DFT results

Task: estimate the RPBE//rev-vdW-DF2 result for the reaction CH2CHC* → CHCHC* + H* on Ir(100).
Answer: intrinsic activation energy of the surface step, from the adsorbed reactant 0.62 eV

Q: What does PBEsol ΔSCF on r2SCAN+rVV10 geometries give for a Si atom (in C6H18ClInSbSi2; bonded to 3 C and Sb; one of 2 alike) of the adsorbed product of the step O-InCl2* + Sb(SiMe3)3 → O-InCl(Sb(SiMe3)2)* + SiMe3Cl (earlier: InCl3 monomer binds at O-H and loses Cl as HCl) on α-cristobalite SiO2 (101) with silanol number αOH = 4.9 nm⁻² (single silanols) (θ = 0.61 nm⁻²) (remark: its lab check passed, but had no case like this; the product may have lower forms; less sure, as electrons probably drifted into a level that the hole pulls down)?
A: The Si 2p3/2 binding energy (referenced to the vacuum level of the adsorbate-free surface, calibrated to one measured line) is 105.74 eV and the XPS chemical shift of Si 2p3/2 from the substrate component is -2.66 eV.

Task: estimate the HSE06 ΔSCF on r2SCAN+rVV10 geometries result for a Cl atom (bonded to Si, and to Si of the surface) of intact adsorbed SiMe3Cl on bare 4H-SiC(11-20) (coverage 0.93 per nm²) (remark: its lab check passed, but had no case like this; at best metastable, as a reacted form is lower).
Answer: Cl 2p3/2 binding energy (referenced to the vacuum level of the adsorbate-free surface, calibrated to one measured line) 205.77 eV

Task: estimate the r2SCAN-D4/SMD//B3LYP-D4 result for the Ge–H bond of GeH2(SiH3)–H, a SiGe cluster model, cleaved by water with NH3 assisting, in water (1 M etchant, +3 explicit H2O, direct reaction, no adduct formed) (remark: this method missed its lab check).
Answer: Gibbs free energy of the reactant complex relative to the separated reactants at 25 °C 30.6 kJ/mol, Gibbs free energy of activation for Ge–O bond formation, Ge–H bond cleavage and 2 H transfers at 25 °C relative to the separated reactants 128.4 kJ/mol and G_rel of the product complex (25 °C, reference: infinitely separated reactants) 23.5 kJ/mol

Q: What does LAK on r2SCAN geometries give for a Zn atom (bonded to 4 O; 3.09 Å from the defect) at interstitial H (charge -1; as a hydroxyl; nearest metals Zn at 2.4 Å, Ga at 2.4 Å, Zn at 2.5 Å, Zn at 2.7 Å and Zn at 2.7 Å) in amorphous Ga-Zn-O with Ga:Zn = 1:5 (remark: such values missed their lab check; a learned potential made the glass; metals trap two of the electrons, and in HSE06 such forms are almost never as stable as charge +1; includes a lasting rearrangement of the glass)?
A: The C_Q(⁶⁷Zn) is 25.5 MHz.

Task: estimate the HSE06 ΔSCF result for an O atom (bonded to 3 Hf at 2.00 to 2.17 Å; 3.5 Å from the defect's centre; 2.9 Å into the amorphous HfO2 from the interface) at an O vacancy with added H (charge +3; 0.5 Å into the amorphous HfO2 from the interface) in a stack of HfO2/Si(001) stack (remark: atoms' shifts narrowly missed their lab check; one small model of the interface; includes a wider rearrangement of the stack; atoms move off their sites; the passivant doesn't stay bonded at the defect).
Answer: O 1s binding energy shift relative to the average inside the defect-free amorphous HfO2 0.42 eV

Task: estimate the r2SCAN+rVV10 result for the band of the wag of NH2 bonded to Si (the higher in wavenumber of 2 such; one mode per cell) at the reacting site after the step N-H* + SiMe3(NMe2) → N-SiMe3* + HNMe2 on a-Si3N4 with 4.3 NH2 sites/nm² and 4.3 NH sites/nm² (1.2 nm² surface cell) (remark: one small patch, and a learned potential made the glass; the product may have lower forms).
Answer: contrib. of named motion to band 70 %

Task: estimate the DD-PBE0 + transition-state theory with r2SCAN prefactors result for H_i defect in amorphous Sn-Zn oxide, cation ratio Sn:Zn = 1:2 (averaged over samples) (remark: a learned potential made the glass; the activation energy is too high, to judge by measurements on In-Ga-Zn oxides).
Answer: Arrhenius activation energy of the defect diffusivity (q = +1, 100–400 °C) 1.13 eV

Q: What does HSE give for a Ga vacancy near the interface of HfO2 on GaN(0001) (6.1 Å into the GaN from interface 1, the Ga face, (0001), of GaN against HfO2, at a site bonded to 4 N) (remark: one site in one model; this method missed its lab check)?
A: The Fermi contact coupling of 14N at the atom carrying the most spin, charge state -1 is 18.5 MHz.

Task: estimate the r2SCAN+rVV10 result for an unsupported 6-cation-layer ZrO2 (-111) slab cleaved from the monoclinic P21/c phase (yttrium doping in the outermost cation plane, 2 Y in place of Zr plus 1 O vacancy per 44 Å², bare surfaces) (remark: not checked against measurements).
Answer: mean doping-induced bond-vector change in cation layer 1 from the dopant-side face 0.44 Å, mean doping-induced bond-vector change in cation layer 2 from the dopant-side face 0.08 Å, mean doping-induced bond-vector change in cation layer 3 from the dopant-side face 0.02 Å, mean doping-induced bond-vector change in cation layer 4 from the dopant-side face 0.01 Å, mean doping-induced bond-vector change in cation layer 5 from the dopant-side face 0.00 Å and mean doping-induced bond-vector change in cation layer 6 from the dopant-side face 0.00 Å

Task: estimate the HSE06 on r2SCAN geometries result for an O atom (bonded to 4 In; 3.36 Å from the defect) at interstitial H (charge -1; as H on metal; nearest metals In at 1.8 Å, In at 1.9 Å, In at 3.1 Å, In at 3.3 Å and Ga at 3.4 Å) in amorphous In-Ga-Zn oxide (In:Ga:Zn = 3:1:1) (remark: such values missed their lab check; a learned potential made the glass; usually not the lowest form at this charge).
Answer: ¹⁷O quadrupole coupling C_Q (eQV_zz/h) 2.95 MHz

Q: What does r2SCAN on HSE06 geometries give for the point defect N_{B} in h-boron nitride (at the measured lattice, charge +1, spin 1/2, about D3h symmetry, nucleus: B with 3 N at 1.44 to 1.46 Å, 4.35 Å from the atom with the most spin, mean of 3 alike) (remark: in a test radical the isotropic part was over 25% off the all-electron value)?
A: The isotropic component of the boron-11 hyperfine interaction is -1.15 MHz and the A_dip(¹¹B) (A∥ = A_iso + 2A_dip) is 0.32 MHz.

Q: What does r²SCAN give for In on Hf's site next to Ta on Hf's site in monoclinic HfO2 (P21/c) (charge 0)?
A: The O Bader charge (mean of 2 atoms, 3.1 Å from defect centre) is -1.34 e, the Bader effective charge of an individual O atom at a distance of 3.3 Å from the defect center is -1.32 e, the Bader effective charge of an individual O atom at a distance of 3.4 Å from the defect center is -1.33 e, the Bader effective charge of an individual O atom at a distance of 3.8 Å from the defect center is -1.33 e, the Bader effective charge of an individual O atom at a distance of 3.9 Å from the defect center is -1.34 e and the Bader effective charge of an individual Hf atom at a distance of 4.4 Å from the defect center is 2.65 e.

Task: estimate the r2SCAN on r2SCAN+rVV10 geometries result for the reaction Si-Si + HBr → Si-Br + H-Si of one molecule with one Si-Si bond in a-Si:H (10% H, H12Si108 cell) (chosen typical bond 2.29 Å, attacked Si 1×H + 3×Si, leaving Si 4×Si at 103°, 113°, 123° to the bond) (remark: the same calculation in r2SCAN+rVV10 missed its lab check on reaction energies; a learned potential made the glass; other bonds change too; some cells of the glass have a lower form; the attacked bond doesn't fully break).
Answer: reaction energy ΔE referenced to the isolated molecule and the bare glass, negative if favorable 1.15 eV

Task: estimate the r²SCAN result for an Al_{Y}-N_{O} pair in bixbyite yttrium oxide (charge +3, C1 symmetry, atom: the defect's Al, with 3 O and 1 N as neighbours).
Answer: Einstein frequency along the stiffest axis (all other atoms fixed) 555 cm^-1, Einstein-oscillator wavenumber ν̃_E for one atom vibrating along its second-stiffest axis in an otherwise rigid lattice 528 cm^-1 and Einstein wavenumber along the softest principal axis (all other atoms fixed) 460 cm^-1

Q: What does GGA-PBEsol give for a rutile cell of 12 TiO2 formula units in which 2 Zn and 4 Ta occupy Ti sites (lowest arrangement found, stress-free, space group Cmmm, the ideal rutile cell's axes a ≤ b) (remark: the same calculation in r2SCAN+rVV10 missed its lab check; undoped rutile TiO2 comes out much too soft)?
A: The a-axis soft-mode frequency is 55 cm^-1, the frequency of the b-polarised soft phonon is 55 cm^-1, the soft phonon frequency for polarization along c is 105 cm^-1, the Δε_soft/ε_ion along a is 0.35, the fraction of the b-axis ionic permittivity due to the soft mode is 0.35 and the soft-mode fraction of the ionic dielectric constant along c is 0.52.